Crystal & Space group & Case & Method & Remark & Result \\
\hline
Co3InN & Pm-3m & - & r²SCAN & - & electronic density of states near the Fermi level (within about 0.2 eV) 0.331 states/eV per atom; DOS spin polarization near EF -48.27 %; largest local magnetic moment (spin contribution) 1.104 Bohr magnetons \\
infinite-layer SrCuO2 & - & +2.25% uniaxial deformation along [100], cell otherwise fixed & r²SCAN & - & electronic density of states near the Fermi level (within about 0.2 eV) 0.179 states/eV per atom; mean Fermi speed 6.773 10⁵ m/s; strain-induced change in total energy 5.218 meV atom⁻¹; uniaxial normal stress (compression negative) 5.431 GPa \\
TaMoCN & Pmn21 & on the lattice of TaNbCN & HSE06 & - & electronic density of states near the Fermi level (within about 0.2 eV) 0.298 states/eV per atom \\
InGa3NAs3 & Pm & biaxially strained by +1% in the (010) plane & r2SCAN+D3(BJ) & - & electronic density of states near the Fermi level (within about 0.2 eV) 0.037 states/eV per atom; strain-induced change in total energy 2.339 meV atom⁻¹; average in-plane stress (tensile positive) 1.815 GPa \\
WV3N4 & Pmm2 & in the unit cell of WMo3N4 & LDA & - & electronic density of states near the Fermi level (within about 0.2 eV) 0.439 states/eV per atom \\
Z phase (NbCrN) & - & - & LDA & - & electronic density of states near the Fermi level (within about 0.2 eV) 0.390 states/eV per atom \\
Hf4Ru & I4/m & - & r2SCAN+SOC & - & electronic density of states near the Fermi level (within about 0.2 eV) 1.051 states/eV per atom \\
SrCuGa & P63/mmc & - & BEEF-vdW & - & electronic density of states near the Fermi level (within about 0.2 eV) 0.803 states/eV per atom \\
ZrVN & P3m1 & - & LDA & - & electronic density of states near the Fermi level (within about 0.2 eV) 0.620 states/eV per atom; mean Fermi speed 2.047 10⁵ m/s \\
La3Bi2Se & Immm & on the lattice of La3Bi2Te & PBEsol & - & electronic density of states near the Fermi level (within about 0.2 eV) 0.408 states/eV per atom \\
Mo3Bi & Pm-3n & - & SCAN+rVV10 & doubtful & electronic density of states near the Fermi level (within about 0.2 eV) 0.720 states/eV per atom \\
TiNbCN & P4mm & - & LDA & - & electronic density of states near the Fermi level (within about 0.2 eV) 0.417 states/eV per atom \\